With r2SCAN, we obtain for Zr on Si's site next to a vacancy of O in alpha-quartz SiO2 (P3221) (charge 0, atom: O with 1 Si at 1.61 Å and 1 Zr at 1.92 Å, 1.9 Å from the defect) (remark: the vacancy's electrons may be shared out unevenly) a ground-state Bader charge of O of -1.42 e and a Δq_Bader(O) relative to the pristine bulk of 0.20 e.